Calculated properties

Task: estimate the r²SCAN+rVV10 with HSE06 band edges result for monolayer BiOCl stacked on monolayer PtSeTe (remark: this method failed a lab check: barrier for holes).
Answer: hole barrier from the lower sheet into the upper 3.31 eV